Calculated properties

zincblende Si0.5Ge0.5 [No. 216], substitutional P impurity at the Ge site adjacent to a substitutional Sb impurity at the Si site, an ordered alloy, charge +1, spin 1/2, about C3v symmetry, nucleus: Ge with 4 Si at 2.39 to 2.40 Å, 8.19 Å from the atom with the most spin, mean of 3 alike
functional: DFT-HSE06
Voronoi atomic spin population ρ: 0.014 electrons
spin-up minus spin-down s occupation in the atom's PAW sphere: 0.003 electrons
site-projected net spin of p character (PAW sphere): 0.005 electrons

hydroxylated α-Al2O3(0001), with 15.3 bridging OH per nm², reaction O-H* + Ta(OEt)5 → O-Ta(OEt)4* + EtOH (first ligand exchange), calculated in a cell of 1.37 square nanometers
functional: HSE06-D3(BJ)//r²SCAN+rVV10
computed electronic gap of the thin slab model with its surface states prior to the reaction step: 5.60 eV
highest occupied level of the slab relative to the vacuum level before the reaction: -6.36 eV
slab LUMO energy relative to vacuum before the reaction step: -0.76 eV
computed band gap of the thin slab after the reaction step (surface states included, any gas-phase product removed): 5.16 eV
highest occupied orbital energy E_HOMO of the reacted slab (vacuum level at zero, any gaseous product desorbed): -5.75 eV
E_LUMO of the reacted slab vs. vacuum (any gas-phase product removed): -0.59 eV

near-interface Hf-O bond in monoclinic HfO2(001) on a-SiO2, 0.3 Å into the monoclinic HfO2 from interface 1, total charge 0, reaction: Hf-O + H2S → Hf-SH + H-O
functional: r²SCAN+rVV10
remark: one path at one site in one model; not checked against measurements
initial-state energy relative to the isolated neutral site and gas-phase H2S: -0.14 eV
E_TS − E(site⁰) − E(H2S, gas): 0.54 eV
E_FS relative to neutral site + H2S(g): 0.08 eV

amorphous In-Ga-Zn oxide (In:Ga:Zn = 1:4:1), Ga atom (bonded to 4 O and 1 H; to 4 O without the defect; 1.81 Å from the defect) at interstitial H (charge -1; as H on metal; nearest metals Ga at 1.6 Å, Ga at 1.8 Å, Zn at 2.8 Å, Ga at 3.1 Å and In at 3.2 Å)
functional: DFT-r2SCAN
remark: such values missed their lab check; a learned potential made the glass; usually not the lowest form at this charge
C_Q (e²qQ/h) of ⁷¹Ga: 12.7 MHz
quadrupolar asymmetry parameter η_Q: 0.44

Al–I scission step Al(CH3CH(CH2)CH3)3I* → Al(CH3CH(CH2)CH3)3* + I* on the Al/Cu termination of η2-CuAl(001) (axes b < c < a)
functional: harmonic transition-state theory on r²SCAN+rVV10//rev-vdW-DF2
remark: the same calculation in rev-vdW-DF2 missed its lab check on barriers; a pose with a barely broken bond is lower
log10 of the reverse rate constant in s⁻¹ at 300 °C, per site at unit coverages: 7.0

β-Si3N4(0001) with 6.0 NH2 and 6.0 NH per nm², after adding 2.7 HCl per nm², one impact of a neutral 25 eV Ar atom, incident along the normal, aimed at a point 0.1 Å from the highest Si atom, on a line that passes 1.66 Å from H 4.3 Å above the top and 1.73 Å from N 3.3 Å above the top, slab at 0 K
functional: r²SCAN molecular dynamics
remark: one trajectory, not a mean
max. Ar depth relative to the highest host atom (positive below, negative above): 0.63 Å
minimum projectile–Cl distance along the trajectory: 2.48 Å
minimum projectile–H distance along the trajectory: 1.62 Å
minimum projectile–N distance along the trajectory: 1.89 Å
minimum projectile–Si distance along the trajectory: 2.40 Å

intermediate in the aqueous cleavage of the Si-Br bond of Si(SiH3)3-Br (a cluster model of silicon after a halogen's etch) by F⁻, 4 further explicit waters, etchant at 1 mol/L, associative path; at this point: adduct
functional: ωB97M-V/SMD//B3LYP-D4
Wiberg bond order between the central Si and the leaving Br: 0.23
net atomic charge of the silicon centre from intrinsic atomic orbitals: 0.46 e
IAO charge on the leaving Br: -0.71 e
Wiberg bond index (WBI) for the new Si-F bond: 0.48

adsorbed SiCl on Rh(100)
functional: RPBE//rev-vdW-DF2
remark: the same calculation in rev-vdW-DF2 missed its lab check
formation energy relative to SiH4(g), HCl(g) and H2(g): -2.99 eV

gaseous SeMe(OSiMe3), name: methyl(trimethylsiloxo)selenium
functional: G0W0@ωB97X-D3(BJ)//ωB97X-D3(BJ)
ionization energy of occupied level 7, counted from the highest, degenerate levels grouped: 13.5 eV
ionization energy of occupied level 8, counted from the highest, degenerate levels grouped: 14.0 eV
ionization energy of occupied level 9, counted from the highest, degenerate levels grouped: 14.4 eV
ionization energy of occupied level 10, counted from the highest, degenerate levels grouped: 14.5 eV
ionization energy of occupied level 11, counted from the highest, degenerate levels grouped: 15.0 eV
ionization energy of occupied level 12, counted from the highest, degenerate levels grouped: 16.2 eV

attack of aqueous F⁻, accompanied by NH4⁺, that breaks the Si–Si bond of the Si cluster model SiF3-SiH3, 1 M pre-complexed etchant, +3 explicit H2O, associative route
functional: PBE0-D3(BJ)/SMD//B3LYP-D4
remark: this method missed its lab check
Gibbs free energy of the product complex relative to the separated reactants at 25 °C: -107.1 kJ/mol

GeSe2 glass, reaction Se-Se + H2S → Se-SH + H-Se of one molecule with one Se-Se bond, at one 2.36 Å bond picked as typical, with the attacked Se bonded to 1 Ge and 1 Se, and the leaving Se to 1 Se and 1 Ge at an angle of 101° to the bond, in the product
functional: r²SCAN+rVV10
remark: a learned potential made the glass
Se–Se distance between the attacked center and the leaving atom: 3.32 Å
Se···S separation of the attacked centre and the guest molecule's S: 2.20 Å
r(S_mol···H_transferred): 5.02 Å
interatomic distance between the departing Se and the migrating H: 1.49 Å

breakdown of CHC already adsorbed on Si/Ti-terminated Ti5Si3(0001) into CH* and adsorbed C
functional: rev-vdW-DF2
remark: not checked against measurements; the program warned about an electronic state; an adsorbed atom has sunk below the surface
reaction energy with each species adsorbed separately: -1.99 eV